Computed values

2H-WS2, (V_S–H_i) defect complex, 2H polytype, at the measured lattice, charge -1, C3v symmetry; DFT-HSE06 (remark: the ground state's spin is unsure); average H–W bond length over 3 bonds to the defect H 2.034 angstrom